{"formula": "Y₂GeSiO₇", "sg": "C2/m", "case": "C2/m order with 0% unlike pairs", "xc": "GGA-PBEsol", "relative energy E_rel (reference: Cm ordering) [meV atom⁻¹]": -0.789}
{"formula": "CdZn3O4", "sg": "Cm", "case": "P1 order with 46% unlike pairs", "xc": "WC", "relative energy E_rel (reference: Cm ordering) [meV atom⁻¹]": -10.06}
{"formula": "ordered Sn₀.₆₂₅Ge₀.₃₇₅O", "sg": "P4mm", "case": "P4mm order with 17% unlike pairs", "xc": "vdW-DF-cx", "remark": "doubtful: it includes the strain energy of another functional's geometry", "relative energy E_rel (reference: Cm ordering) [meV atom⁻¹]": -3.774}
{"formula": "GeSiN₂O", "sg": "P1", "case": "P1 order with 71% unlike pairs", "xc": "GGA-PBE", "remark": "doubtful: it includes the strain energy of another functional's geometry", "relative energy E_rel (reference: Cm ordering) [meV atom⁻¹]": -2.263}
{"formula": "gallium aluminum phosphide GaAl₂P₃", "sg": "Cmc2₁", "case": "Cmc21 order with 33% unlike pairs", "xc": "PBE+D3", "remark": "doubtful: it includes the strain energy of another functional's geometry", "relative energy E_rel (reference: Cm ordering) [meV atom⁻¹]": -0.401}
{"formula": "Zr₈C₃N₅", "sg": "C2/m", "case": "C2/m order with 29% unlike pairs", "xc": "PET-OMat-S (machine-learned potential)", "relative energy E_rel (reference: Cm ordering) [meV atom⁻¹]": 7.175}
{"formula": "ordered Mg₀.₅Zn₀.₅O", "sg": "Pmn2₁", "xc": "PBEsol+D3(BJ)", "relative energy E_rel (reference: Cm ordering) [meV atom⁻¹]": 3.634}
{"formula": "PbSiGe₂", "sg": "P1", "case": "P1 order with 58% unlike pairs", "xc": "revTPSS", "remark": "doubtful: it includes the strain energy of another functional's geometry", "relative energy E_rel (reference: Cm ordering) [meV atom⁻¹]": 21.07}
{"formula": "chromium molybdenum nitride CrMoN₂", "sg": "Pmma", "xc": "MACE-MPA-0 (machine-learned potential)", "remark": "doubtful: the cells may differ in a second way, such as a distortion that only some of them made, so their differences needn't come from the stated change", "relative energy E_rel (reference: Cm ordering) [meV atom⁻¹]": 24.57}
{"formula": "WMoN2", "sg": "Pnnm", "xc": "AM05", "remark": "doubtful: it includes the strain energy of another functional's geometry", "relative energy E_rel (reference: Cm ordering) [meV atom⁻¹]": 4.960}
{"formula": "ordered AlP₀.₅As₀.₅", "sg": "Cc", "xc": "GGA-PBE", "remark": "doubtful: it includes the strain energy of another functional's geometry", "relative energy E_rel (reference: Cm ordering) [meV atom⁻¹]": -0.007}
{"formula": "ordered Al₀.₅Ga₀.₅As", "sg": "Cm", "xc": "RPBE+D3", "remark": "doubtful: it includes the strain energy of another functional's geometry", "relative energy E_rel (reference: Cm ordering) [meV atom⁻¹]": -0.486}
{"formula": "indium gallium aluminum antimonide InGaAlSb₃", "sg": "P1", "case": "Imm2 order", "xc": "PET-OMAD-S (machine-learned potential)", "relative energy E_rel (reference: Cm ordering) [meV atom⁻¹]": 0.035}
{"formula": "Zn4S2SeTe", "sg": "P1", "case": "P1 order with 58% unlike pairs", "xc": "HSE03", "remark": "doubtful: it includes the strain energy of another functional's geometry", "relative energy E_rel (reference: Cm ordering) [meV atom⁻¹]": 5.944}
{"formula": "ordered Sn₀.₁₂₅Ge₀.₁₂₅Si₀.₇₅", "sg": "P1", "case": "P1 order with 56% unlike pairs", "xc": "PET-OMat-S (machine-learned potential)", "relative energy E_rel (reference: Cm ordering) [meV atom⁻¹]": 1.461}
{"formula": "yttrium indium nitride YInN₂", "sg": "C2/m", "case": "R-3m order", "xc": "PET-OMat-S (machine-learned potential)", "relative energy E_rel (reference: Cm ordering) [meV atom⁻¹]": -7.722}